First-principles data

TiMnF6 in R-3, No. 148 was studied in BLYP, where its maximum site-projected spin moment equals 4.475 μB.
Within DFT-PBEsol, SnAl4SiTe2 in I-4, No. 82 (remark: doubtful) is found to have an average electron effective mass of 0.34 mₑ.
Within r2SCAN+D3(BJ), C8H10N2 in P21/c, No. 14 is found to have a lattice parameter a of 6.498 Å, a lattice constant b of 6.753 Å, a c-axis length of 8.753 Å, a theoretical density of 1.296 g/cm3, a mean nearest-neighbour (NN) spacing of 1.105 Å and a conventional unit-cell parameter β of 116.5 °.
Within r2SCAN+SOC, MnSe in P63/mmc, No. 194 (remark: not the ground state) is found to have a magnetization M of 2.2 μ_B/atom.
ZnHg4SeTe4 in R3m, No. 160 was studied in AM05 (remark: doubtful: it includes the strain energy of another functional's geometry), where its E_form equals -0.2 eV atom⁻¹.
Within GFN1-xTB (tight binding), Ga4AlNP4 in R3m, No. 160 is found to have a V/N of 20 Å³ per atom.
Within B3LYP, In2LiAsS2 in I-4m2, No. 119 is found to have a calculated band gap of 1.9 eV.
TiMo2 in P63/mmc was studied in r2SCAN+rVV10, where its DOS within ~0.4 eV of EF equals 0.686 states/eV per atom.